Simulation summary

crystal; symmetry; system; theory; remark; result
CdI2-type O2Pt; -; +3.6% biaxial strain in the (0001) plane, other dimensions held; PET-MAD-S 1.6+D3(BJ) (machine-learned potential); -; lowest optical phonon frequency at Γ (imaginary shown as negative) 475.6 1/cm
altaite (PbTe); -; -2.4% uniaxial strain along [001]; DFT-r2SCAN; -; lowest optical phonon frequency at Γ (imaginary shown as negative) 27.41 1/cm
CuS2Sc; P3m1, #156; -1.6% uniaxial strain along [0001]; DFT-PBEsol; -; "lowest optical phonon frequency at Γ (imaginary shown as negative) 110.2 1/cm; mean electronic dielectric constant ε∞ 11.02; directionally averaged long-wavelength refractive index 3.320"
CSiSn; Cm, #8; -; PET-MAD-S 1.6 (machine-learned potential); -; lowest optical phonon frequency at Γ (imaginary shown as negative) 74.93 1/cm
Rb3CrF6; I4/mmm; -; MACE-MPA-0 (machine-learned potential); -; lowest optical phonon frequency at Γ (imaginary shown as negative) -101.5 1/cm
CdPbSTe; R3m, #160; -; DFT-PBEsol; -; lowest optical phonon frequency at Γ (imaginary shown as negative) 64.04 1/cm
ordered Zr0.75Ti0.25Se2; Pmm2, #25; -; MACE-MPA-0 (machine-learned potential); doubtful: it relaxed to a cell whose proportions differ from the given one's by over 8%; lowest optical phonon frequency at Γ (imaginary shown as negative) -32.60 1/cm
stannite-type Ag2S4SnZn; -; +5.4% shear strain between [110] and [001]; DFT-PBE; -; lowest optical phonon frequency at Γ (imaginary shown as negative) 43.83 1/cm